DFT results

DFT-PBEsol gives Sc$_2$AuSn (#216) a volume per atom of 20.4 Å^3/atom.
PBE+D3(BJ) predicts that LiAlI$_4$ (lithium aluminum iodide) (#115) has a length of lattice vector a of 4.490 angstrom, a lattice parameter c of 9.889 angstrom, a calculated density of 4.511 g cm⁻³ and an average nearest-neighbor distance of 2.692 angstrom.
DFT-PBE predicts that Y$_2$InPb$_5$ (#139) has a volume per atom of 28.7 Å^3/atom.
MACE-MPA-0 (machine-learned potential) predicts that cubic perovskite calcium ruthenium trioxide has a ΔH$_f$ of -1.80 eV/atom.
PBE+U predicts that KCu2CoF7 (C2/c) has a net magnetization of 0.00 μB/atom.
DFT-PBEsol predicts that GaAlPSb (#25) (remark: without LO-TO splitting) has a highest-frequency Γ mode without LO–TO splitting of 396 cm-1.
DFT-r2SCAN predicts that HfTa$_2$ZrSi$_4$ (#25) ((001) biaxial strain, ε$_∥$ = +3%, ε$_⊥$ = 0) has an average nearest-neighbor distance of 2.775 angstrom, a minimum distance from Hf to its nearest neighbors of 2.880 angstrom and a distance from hafnium to the furthest atom in its first coordination sphere of 3.132 angstrom.
DFT-PBEsol predicts that HfWN$_2$ (#164) (biaxial ε$_∥$ = +1%, (10$\bar{1}$0) plane) has a calculated band-gap energy of 0.00 eV.
DFT-PBEsol predicts that PbSn4SeTe4 (I4/mmm) (-1% biaxial strain in the (001) plane) has a calculated band-gap energy of 0.00 eV.
DFT-PBEsol gives MgZnO2 (R3m) a total energy minus that of the P3m1 configuration in which 17% of pairs are unlike of -8.136 meV per atom.
PBE+D3(BJ) gives WMoS$_3$Se (#156) a ΔH$_f$ of -0.90 eV/atom.
DFT-PBEsol predicts that SnSi$_2$ (#164) (in the GeSi$_2$ lattice) has an average DOS within approximately ±0.2 eV of the Fermi level of 0.134 states/eV per atom, a modulus of rigidity (Hill average) of 28.12 GPa, a VRH-averaged elastic modulus E of 78.68 GPa, an elastic tensor component C$_{11}$ of 164.7 GPa, an elastic tensor component C$_{12}$ of 125.7 GPa and an elastic tensor component C$_{13}$ of 96.03 GPa.
PBE+D3(BJ) predicts that tetragonal bismuthyl chloride has a lowest zone-center optical phonon frequency (negative if imaginary) of 69.65 cm-1, an average high-frequency dielectric constant of 6.152, a n$_{avg}$ (long-wavelength limit, mean over directions) of 2.480 and a birefringence (n$_e$ − n$_o$) of -0.276. When it is measured, the refractive index is 2.15 (tetragonal, E0_1 type, at 589 nm) and the size of the birefringence is 0.03 (bismoclite, at 589 nm).
DFT (LDA) gives In4NPAs2 (R3m) an average DOS within approximately ±0.2 eV of the Fermi level of 0.095 states/eV per atom.
DFT-PBE gives La2Os2Co (Cmce) a length of lattice vector a of 4.990 angstrom, a unit cell dimension b of 10.68 angstrom and a lattice parameter c of 8.168 angstrom.
SevenNet-0+D3(BJ) (machine-learned potential) predicts that Ga$_4$PSb$_3$ (#115) (in the In$_4$PSb$_3$ lattice) (remark: without LO-TO splitting) has a highest-frequency Γ mode without LO–TO splitting of 236 cm-1.
DFT-PBEsol predicts that AlGaAs2 (P-4m2) (+1.6% biaxial strain in the (001) plane) has a volume per atom of 23.2 Å^3/atom.
PET-OMat-S (machine-learned potential) gives Cs$_2$Ba$_3$Sr$_3$ (#160) (-2% strain applied along the [0001] axis) an elastic strain energy of 1.478 meV per atom and a σ (uniaxial, tension positive) of -0.357 GPa.
DFT-PBEsol predicts that MoAg (Cmmm) (+2.4% uniaxial strain along [100]) has a distance from silver to the furthest atom in its first coordination sphere of 3.492 angstrom and an average Poisson strain of -1.184 %.
optB88-vdW gives SnPt$_2$Te$_6$ (#164) (-2.4% strain applied along the [0001] axis) a volume per atom of 28.4 Å^3/atom.
DFT-PBE gives ScCr$_4$Sb$_2$ (#102) a volume per atom of 16.8 Å^3/atom.
DFT-r2SCAN gives GeSiCSn (#25) (under an applied pressure of 16 GPa) an average DOS within approximately ±0.2 eV of the Fermi level of 0.212 states/eV per atom and a mean Fermi velocity ⟨v$_F$⟩ of 9.466 10⁵ m/s.
DFT-PBE predicts that CdHgBeTe$_3$ (#156) (-1.5% strain applied along the [1$\bar{1}$00] axis) has a hole conductivity effective mass (directional harmonic mean) of 0.127 m0, an elastic strain energy of 0.944 meV per atom and a σ (uniaxial, tension positive) of -0.617 GPa.
DFT (LDA) predicts that HfTi$_2$N$_3$ (#164) has an average DOS within approximately ±0.2 eV of the Fermi level of 0.346 states/eV per atom.